Simulation summary

With HSE06, we obtain for Ti replacing B (Ti_B) in zinc blende boron monophosphide a distance between Ti and its nearest neighbor P in the +1 charge state of 2.21 Å and a Ti dopant offset from the lattice site at q = +1 of 0.86 Å.
Calculations on Ti replacing Ga (Ti_Ga) in 3C-gallium(III) phosphide with r²SCAN yield a distance between Ti and its nearest neighbor P in the +1 charge state of 2.40 Å, a Ti dopant offset from the lattice site at q = +1 of 0.09 Å, a distance between Ti and its nearest neighbor P in the 0 charge state of 2.41 Å, a Ti dopant offset from the lattice site at q = 0 of 0.08 Å, a distance between Ti and its nearest neighbor P in the -1 charge state of 2.41 Å and a Ti dopant offset from the lattice site at q = -1 of 0.03 Å.
Calculations on Ti at an interstitial site (Ti_i) in zinc blende indium(III) phosphide (space group F-43m) with DD-RSH-CAM yield a distance between Ti and its nearest neighbor P in the +4 charge state of 2.40 Å, a distance between Ti and its nearest neighbor P in the +3 charge state of 2.46 Å, a distance between Ti and its nearest neighbor P in the +2 charge state of 2.48 Å and a distance between Ti and its nearest neighbor In in the +1 charge state of 2.77 Å.
With r²SCAN, we obtain for interstitial Ti in zinc-blende AlP (space group F-43m) a distance between Ti and its nearest neighbor P in the +4 charge state of 2.34 Å, a distance between Ti and its nearest neighbor Al in the +2 charge state of 2.56 Å and a distance between Ti and its nearest neighbor Al in the +1 charge state of 2.55 Å.